Simulation summary

TaTe4 in P4/mcc, +3.38% shear strain between [110] and [001] by PBEsol -> energy difference ΔE with respect to the unstrained lattice 1.005 meV atom⁻¹, shear stress 0.364 GPa
hexagonal Pd6GeSi2 in P-6, #174 by PBEsol -> lowest Γ-point phonon frequency excluding acoustic modes (imaginary reported as negative) 59.20 cm⁻¹, basal-plane resistivity due to electron-phonon scattering at room temperature 21.13 μΩ-cm, c-axis electron-phonon resistivity at room temperature 18.42 μΩ-cm, electron-phonon interaction constant lambda 0.290, conduction-electron mean free path at room temperature 10.31 nm
trigonal SrMg2As2 in P-3m1, #164, +4.5% axial strain along [0001] at fixed cross-section by PET-OMAD-S (machine-learned potential) -> energy difference ΔE with respect to the unstrained lattice 11.98 meV atom⁻¹, stress along the uniaxial loading direction (positive for tension) 3.406 GPa
thiogallate-type cadmium thioaluminate by PBEsol -> εs 8
trigonal Sn2Ge7Si3 in P3m1, #156, [1-100], [11-20] shear strain component = +1.5% by r2SCAN (remark: without LO-TO splitting) -> ω_max(Γ) 451 cm⁻¹
Zr3Ga in Pm-3n by PBEsol -> mean atomic volume 20 Å³ per atom
tetragonal CaIrPtSi2 in I-4m2, #119 by HSE06 (remark: without LO-TO splitting) -> ω_max(Γ) 484 cm⁻¹
GaVO4 in C2/m by WC (remark: doubtful) -> directional harmonic mean hole mass ⟨1/mh*⟩⁻¹ 2.558 m_0
tetragonal Au2InAg2Sb in P-4m2, #115 by r2SCAN -> crystal density 10.43 g cm⁻³, average distance from each atom to its closest neighbor 2.800 angstrom, a-axis length 4.442 angstrom, unit-cell parameter c 6.829 angstrom, Ag-site bond length averaged over the 4 nearest neighbours 2.801 angstrom
full-Heusler NbFe2Ga in Fm-3m by PBEsol -> calculated Eg 0.0 eV
orthorhombic IrCo2Al3 in Cmmm, #65 by PBEsol -> density of states N(E) averaged over approximately EF ± 0.2 eV 0.433 states/eV per atom, shear modulus (VRH average) 121.4 GPa, E_VRH 305.5 GPa, Drude plasma energy ħω_p averaged over directions 3.939 eV, direction-averaged ρλ 17.94 10⁻¹⁶ Ω m², Poisson's ratio from the Hill-averaged bulk and shear moduli 0.258
orthorhombic CSi3 in Pmmn, #59 by LDA+SOC (remark: doubtful: it includes the strain energy of another functional's geometry) -> E_f 0.1 eV/atom
ZrRuNiGa in F-43m by r2SCAN -> calculated Eg 0.0 eV
hexagonal MoNi2 in P6/mmm, #191 by BEEF-vdW -> lowest Γ-point phonon frequency excluding acoustic modes (imaginary reported as negative) 84.70 cm⁻¹
tetragonal K2MgSiTe4 in I-4, #82 by PBEsol (remark: without LO-TO splitting) -> ω_max(Γ) 351 cm⁻¹
Mg2Zn3Se3S2 in Cm by PBEsol -> directional harmonic mean hole mass ⟨1/mh*⟩⁻¹ 0.385 m_0, shear modulus (VRH average) 23.07 GPa, E_VRH 61.51 GPa, max. Γ phonon freq. (computed cell) 349.4 cm⁻¹, Poisson's ratio from the Hill-averaged bulk and shear moduli 0.333, longitudinal sound velocity vl (polycrystalline) 4.776 km/s